PET-OMAD-S (machine-learned potential) run on MoRh8 [I4/mmm, #139] finished: shear modulus (Hill average) = 168.9 GPa, Young's modulus (Hill average) = 421.1 GPa, elastic constant C11 = 519.7 GPa, elastic constant C12 = 118.4 GPa, elastic constant C13 = 192.3 GPa, elastic constant C33 = 443.3 GPa
MACE-MPA-0 (machine-learned potential) run on Ba3TiO5 [P-43m, #215] finished: shear modulus (Hill average) = 19.61 GPa, Young's modulus (Hill average) = 53.58 GPa, elastic constant C11 = 84.13 GPa, elastic constant C12 = 57.78 GPa, elastic constant C44 = 25.61 GPa, Poisson's ratio (Hill average) = 0.366
r2SCAN run on PbCdSn2S4 [P2/m] finished: shear modulus (Hill average) = 28.67 GPa, Young's modulus (Hill average) = 74.59 GPa, Poisson's ratio (Hill average) = 0.301, longitudinal speed of sound in a polycrystal = 4.125 km/s, transverse speed of sound in a polycrystal = 2.201 km/s, elastic Debye temperature = 253.6 K
SevenNet-l3i5+D3(BJ) (machine-learned potential) run on CaSnSb2O8 [C2/m, #12] finished: shear modulus (Hill average) = 72.77 GPa, Young's modulus (Hill average) = 189.6 GPa, Poisson's ratio (Hill average) = 0.302, longitudinal speed of sound in a polycrystal = 6.670 km/s, transverse speed of sound in a polycrystal = 3.550 km/s, elastic Debye temperature = 506.0 K
PET-OMAD-S (machine-learned potential) run on La4AgAuGe4 [Cm] finished: shear modulus (Hill average) = 27.23 GPa, Young's modulus (Hill average) = 71.52 GPa, Poisson's ratio (Hill average) = 0.313, longitudinal speed of sound in a polycrystal = 3.565 km/s, transverse speed of sound in a polycrystal = 1.859 km/s, elastic Debye temperature = 213.9 K
r2SCAN run on CsCdBiBr6 [P312, #149] finished: shear modulus (Hill average) = 4.30 GPa, Young's modulus (Hill average) = 11.57 GPa, elastic constant C11 = 23.27 GPa, elastic constant C12 = 12.68 GPa, elastic constant C13 = 9.57 GPa
vdW-DF2 run on PtSe2 [R-3m, #166] finished: shear modulus (Hill average) = 13.45 GPa, Young's modulus (Hill average) = 35.41 GPa, elastic constant C11 = 109.3 GPa, elastic constant C12 = 34.09 GPa, elastic constant C13 = 12.17 GPa
PET-OMat-S (machine-learned potential) run on HoKSe2 [R-3m, #166] finished: shear modulus (Hill average) = 23.24 GPa, Young's modulus (Hill average) = 57.49 GPa, elastic constant C11 = 75.31 GPa, elastic constant C12 = 20.80 GPa, elastic constant C13 = 19.54 GPa, elastic constant C33 = 59.46 GPa
PET-OMat-S (machine-learned potential) run on Ta2Si [I4/mmm, #139] finished: shear modulus (Hill average) = 79.64 GPa, Young's modulus (Hill average) = 209.7 GPa, elastic constant C11 = 272.2 GPa, elastic constant C12 = 153.4 GPa, elastic constant C13 = 133.5 GPa, elastic constant C33 = 335.4 GPa
PET-MAD-S 1.6 (machine-learned potential) run on Pd4Ag2MgZn [P4/mmm] finished: shear modulus (Hill average) = 39.17 GPa, Young's modulus (Hill average) = 105.6 GPa, elastic constant C11 = 167.8 GPa, elastic constant C12 = 64.95 GPa, elastic constant C13 = 110.9 GPa, elastic constant C33 = 135.0 GPa
PBEsol run on Al3In3Sb4As2 [P3m1] finished: shear modulus (Hill average) = 24.86 GPa, Young's modulus (Hill average) = 64.19 GPa, elastic constant C11 = 87.75 GPa, elastic constant C12 = 35.79 GPa, elastic constant C13 = 29.05 GPa, elastic constant C33 = 97.84 GPa
PET-OMat-S (machine-learned potential) run on Hf5NbCo4 [P4/mmm, #123] finished: shear modulus (Hill average) = 49.39 GPa, Young's modulus (Hill average) = 133.1 GPa, elastic constant C11 = 213.5 GPa, elastic constant C12 = 122.3 GPa, elastic constant C13 = 115.7 GPa, elastic constant C33 = 180.9 GPa